DFT results

- AcLi2BS4(100) surface (space group I-42m, #121), 15.8 Å thick film: DFT (PBEsol) electron affinity 4.21 eV
- CdLiCsTe2(100) surface (space group I-4m2, #119), 11.5 Å thick film: HSE06 hybrid DFT electron affinity 2.72 eV
- Sn4OF6(010) surface (space group P212121, #19), 10.7 Å thick film: HISS+SOC electron affinity 2.00 eV
- Pb2CaBr6 (space group C2/m, #12), isolated sheet, 2-layer stack: DFT-LDA electron affinity 4.05 eV
- rock-salt tin(II) telluride(11-20) surface (space group Fm-3m, #225), 8.9 Å thick film: vdW-DF2 electron affinity 4.29 eV [experiment: SnTe (cubic, Fm-3m): electron affinity = 4.5 eV (298 K)]
- AuCsSe2S(001) surface (space group C2/c, #15), 14.1 Å thick film: DFT (PBEsol) electron affinity 3.40 eV
- Zn2BeSSe2(100) surface (space group Imm2, #44), 5.7 Å thick film: DFT (PBEsol) electron affinity 4.04 eV
- AuAgK2S2(010) surface (space group C2/m, #12), 9.5 Å thick film: HSE06 hybrid DFT electron affinity 2.06 eV
- NiCo2Rb2S4(110) surface (space group Fmmm, #69), 9.8 Å thick film: r2SCAN meta-GGA electron affinity 3.33 eV
- KCO2H(100) surface (space group Cmcm, #63), 11.7 Å thick film: SCAN electron affinity 2.44 eV
- SrTa2O6 (space group P-31m), (11-20) surface, 10.6 Å film: r2SCAN meta-GGA electron affinity 3.27 eV
- AlIrBaO6(11-20) surface (space group P312, #149), 5.1 Å thick film: DFT (PBEsol) electron affinity 5.17 eV
- IrSbS(100) surface (space group Pca21, #29), 6.0 Å thick film: HISS electron affinity 4.31 eV
- SnSi3C2Ge2 (space group Fmm2), (110) surface, 9.8 Å film: r2SCAN meta-GGA electron affinity 4.52 eV
- Cu2BaSe2(001) surface (space group Pnma, #62), 16.0 Å thick film: HSE12s electron affinity 1.86 eV
- Sb4SSeTe4 (space group Cm), sheet, 2 layers: rev-vdW-DF2 (remark: doubtful) electron affinity 4.31 eV
- BiAlS2(11-20) surface (space group R-3m, #166), 10.5 Å thick film: mBEEF electron affinity 4.71 eV
- RaTe (space group Fm-3m), (110) surface, 12.6 Å film: SCAN+rVV10 electron affinity 2.29 eV
- CrGe2F6 (space group P-1), sheet, 1 layer: r2SCAN+rVV10 electron affinity 2.38 eV
- CdZnS2 (space group Pmc21), (010) surface, 13.8 Å film: HISS electron affinity 3.58 eV
- SnAg2RaS4(010) surface (space group I222, #23), 7.2 Å thick film: HSE06 hybrid DFT electron affinity 3.68 eV
- BiTe2 (space group C2/m, #12), isolated sheet, 2-layer stack: r2SCAN+D3(BJ) (remark: doubtful) electron affinity 3.88 eV
- SbSe (space group C2/m), sheet, 3 layers: HSE06+D3(BJ) (remark: doubtful) electron affinity 4.74 eV
- cadmium bromide (CdBr2) (space group P63mc, #186), isolated sheet, 4-layer stack: DFT-LDA electron affinity 4.65 eV